First-principles data

compound, system, method, equilibrium length of the product's newly created Si-O bond [Å], equilibrium length of the product's newly created H-O bond [Å]
α-cristobalite SiO2(101) with 4.9 single silanols per nm², "reaction O-SiH2(NEt2)* + H2O → O-SiH(NEt2)(OH)* + H2 (co-reactant's ligand exchange; following O-H* + SiH2(NEt2)2 → O-SiH2(NEt2)* + HNEt2; the grafted Si is bonded to one O of the surface), 1.63 nm² cell", r2SCAN+rVV10, 1.64, 0.98